Computed values

bare Cu(111) surface, surface Cu atom (bonded to 9 Cu, and to Zr of the adsorbate; 0.3 Å below the adsorbate-free surface's top heavy atom) beside intact adsorbed ZrBr4, at a coverage of 1.14/nm²
functional: PBEsol ΔSCF on r2SCAN+rVV10 geometries
remark: its lab check passed, but had no case like this
core-level Cu 2p3/2 binding energy (from the Fermi level, calibrated to one measured line): 933.32 eV
core-level Cu 2p3/2 binding-energy shift (relative to the substrate's own line): 0.51 eV